DFT results

Task: estimate the PBEsol result for MgH4O2Br2 (C2/m).
Answer: static permittivity 5

Q: What does PBEsol give for KLi$_2$NaI$_4$ (I$\bar{4}$2m)?
A: The static permittivity is 5.